First-principles data

At the LAK on r²SCAN geometries level, an O atom (bonded to 2 In and 1 Zn at 1.89 to 2.06 Å) in amorphous In-Ga-Zn-O (In:Ga:Zn = 2:2:1) (defect-free, melt-quenched sample 6) (remark: such values missed their lab check; a learned potential made the glass) shows a ¹⁷O quadrupolar coupling constant C_Q of 5.06 MHz.
According to HSE06 on r²SCAN geometries, an O atom (bonded to 3 In and 1 Ga at 1.88 to 2.37 Å) in amorphous In-Ga-Zn-O (In:Ga:Zn = 2:3:1) (defect-free, melt-quenched sample 2) (remark: such values missed their lab check; a learned potential made the glass) has a ¹⁷O quadrupolar coupling constant C_Q of -2.58 MHz.
According to HSE06 on r²SCAN geometries, an O atom (bonded to 3 Ga at 1.86 to 2.05 Å) in a-InGaZnO4 model prepared by cooling at 3 K/ps (defect-free, melt-quenched sample 5) (remark: such values missed their lab check; a learned potential made the glass) has a ¹⁷O quadrupolar coupling constant C_Q of 3.46 MHz.
At the HSE06 on r²SCAN geometries level, an O atom (bonded to 4 In; 2.87 Å from the defect) at an O vacancy holding one H (charge -1; as H on metal; the missing O was bonded to 3 In; nearest metals In at 2.1 Å, In at 2.2 Å, In at 2.3 Å, In at 2.6 Å and In at 3.6 Å) in amorphous In-Ga-Zn-O (In:Ga:Zn = 10:1:1) (remark: such values missed their lab check; a learned potential made the glass; it may ionize in a larger cell; metals trap two of the electrons, and in HSE06 such forms are almost never as stable as charge +1) shows a ¹⁷O quadrupolar coupling constant C_Q of 1.60 MHz.